Simulation summary

Be2CdMgTe4 in I-4 / DFT-r2SCAN / density 4.94 g/cm³ / cohesive energy 3.04 eV/atom
Li5GeS2 in P-3m1 / r2SCANh / formation energy -1.20 eV/atom